Simulation summary

Crystal & System & Method & Remark & Result \\
\hline
N2O on the clean, siloxane-closed (0001) surface of α-quartz SiO2 & molecularly adsorbed at 0.70 per nm² & ωB97M-V//r²SCAN+rVV10 & not checked against measurements & electronic adsorption energy ΔE_ads, exothermic negative -0.23 eV \\
phenol adsorbed on Ru(0001), with a full layer of H in fcc hollows & coverage 0.99 per nm², intact & r²SCAN+rVV10 & not checked against measurements & electronic adsorption energy ΔE_ads, exothermic negative -0.70 eV \\
H2O2 adsorbed on Si(100)-(2×1) with one OH and one H per dimer, all OH on the same side of the row & molecularly adsorbed at 0.85 per nm² & rev-vdW-DF2//r²SCAN+rVV10 & not checked against measurements; at best metastable, as a reacted form is lower in r2SCAN+rVV10 & electronic adsorption energy ΔE_ads, exothermic negative -0.72 eV \\
EtOH adsorbed on Mo(110), with half a layer of O in threefold hollows (2×1) & molecularly adsorbed at 0.89 per nm² & RPA@PBEsol//r²SCAN+rVV10 & not checked against measurements & electronic adsorption energy ΔE_ads, exothermic negative -0.91 eV \\
Me2S adsorbed on hydroxylated α-Al2O3(0001), with 15.3 bridging OH per nm² & molecularly adsorbed at 0.73 per nm² & r²SCAN+rVV10 & not checked against measurements & electronic adsorption energy ΔE_ads, exothermic negative -0.53 eV \\
CO adsorbed on bare monoclinic HfO2(001) & coverage 0.95 per nm², intact & r²SCAN+rVV10 & the surface is metastable, as it has a lower form; a bond of the surface opens & electronic adsorption energy ΔE_ads, exothermic negative -1.43 eV \\
cyclo[C(CH3)CH2CH2CH2CH] adsorbed on Ir(111) & - & rev-vdW-DF2 & this method missed its lab check & adsorbate binding energy (negative = attractive) -1.43 eV; formation energy (reference species: CH4(g), H2(g)) 3.82 eV \\
SiMe3(OH) adsorbed on β-Si3N4(0001) with 6.0 NH2 and 6.0 NH per nm² & coverage 0.67 per nm², intact & rev-vdW-DF2//r²SCAN+rVV10 & not checked against measurements & electronic adsorption energy ΔE_ads, exothermic negative -0.57 eV \\